Computed values

C$_{14}$H$_{10}$ClN$_{3}$O$_{3}$S (P-1)
functional: r2SCAN+SOC
spin-splitting energy ΔE (VB): 0.00 meV
valence-band spin-splitting coefficient α: 0.00 eV Å
CB spin splitting: 0.00 meV
CB spin-splitting coefficient α: 0.00 eV Å

Cs2TlSb (Imm2)
functional: r2SCAN+SOC
spin-splitting energy ΔE (VB): 210 meV
valence-band spin-splitting coefficient α: 1.9 eV Å
CB spin splitting: 53 meV

Cs$_{2}$RbRh$_{3}$F$_{12}$ (R-3m)
functional: r2SCAN+SOC
spin-splitting energy ΔE (VB): 0.00 meV
valence-band spin-splitting coefficient α: 0.00 eV Å
CB spin splitting: 0.00 meV
CB spin-splitting coefficient α: 0.00 eV Å

Rb3AlH6 (Fm-3m)
functional: r2SCAN+SOC
spin-splitting energy ΔE (VB): 0.00 meV
valence-band spin-splitting coefficient α: 0.00 eV Å
CB spin splitting: 0.00 meV
CB spin-splitting coefficient α: 0.00 eV Å

ZnSe (R3m)
functional: r2SCAN+SOC
spin-splitting energy ΔE (VB): 0.00 meV
CB spin splitting: 0.00 meV

Sr$_{2}$PtHfO$_{6}$ (C2/m)
functional: r2SCAN+SOC
spin-splitting energy ΔE (VB): 0.00 meV
valence-band spin-splitting coefficient α: 0.00 eV Å
CB spin splitting: 0.00 meV
CB spin-splitting coefficient α: 0.00 eV Å

C26H28O4 (P-1)
functional: r2SCAN+SOC
spin-splitting energy ΔE (VB): 0.00 meV
valence-band spin-splitting coefficient α: 0.00 eV Å
CB spin splitting: 0.00 meV
CB spin-splitting coefficient α: 0.00 eV Å

BaMg$_{2}$Bi$_{2}$ (I4/mmm)
functional: r2SCAN+SOC
spin-splitting energy ΔE (VB): 0.00 meV
valence-band spin-splitting coefficient α: 0.00 eV Å
CB spin splitting: 0.00 meV
CB spin-splitting coefficient α: 0.00 eV Å

bixbyite In$_{2}$O$_{3}$
functional: r2SCAN+SOC
spin-splitting energy ΔE (VB): 0.00 meV
valence-band spin-splitting coefficient α: 0.00 eV Å
CB spin splitting: 0.00 meV
CB spin-splitting coefficient α: 0.00 eV Å

KHAs$_{2}$O$_{6}$ (P2$_{1}$/c)
functional: r2SCAN+SOC
spin-splitting energy ΔE (VB): 0.00 meV
valence-band spin-splitting coefficient α: 0.00 eV Å
CB spin splitting: 0.00 meV
CB spin-splitting coefficient α: 0.00 eV Å

RaSrBr$_{4}$ (R-3m)
functional: r2SCAN+SOC
spin-splitting energy ΔE (VB): 0.00 meV
valence-band spin-splitting coefficient α: 0.00 eV Å
CB spin splitting: 0.00 meV
CB spin-splitting coefficient α: 0.00 eV Å

SrTi(AsO$_{4}$)$_{2}$ (C2/m)
functional: r2SCAN+SOC
spin-splitting energy ΔE (VB): 0.00 meV
valence-band spin-splitting coefficient α: 0.00 eV Å
CB spin splitting: 0.00 meV
CB spin-splitting coefficient α: 0.00 eV Å

H$_{3}$PO$_{3}$ (Pna2$_{1}$)
functional: r2SCAN+SOC
spin-splitting energy ΔE (VB): 3 meV
CB spin splitting: 0.00 meV

PbAsO$_{2}$F (Cmcm)
functional: r2SCAN+SOC
spin-splitting energy ΔE (VB): 0.00 meV
valence-band spin-splitting coefficient α: 0.00 eV Å
CB spin splitting: 0.00 meV
CB spin-splitting coefficient α: 0.00 eV Å

Na$_{3}$RhH$_{6}$ (Pnma)
functional: r2SCAN+SOC
spin-splitting energy ΔE (VB): 0.00 meV
valence-band spin-splitting coefficient α: 0.00 eV Å
CB spin splitting: 0.00 meV
CB spin-splitting coefficient α: 0.00 eV Å

Lu$_{3}$(SeO$_{3}$)$_{4}$F (P6$_{3}$)
functional: r2SCAN+SOC
spin-splitting energy ΔE (VB): 0.00 meV
valence-band spin-splitting coefficient α: 0.08 eV Å
CB spin splitting: 6 meV
CB spin-splitting coefficient α: 0.10 eV Å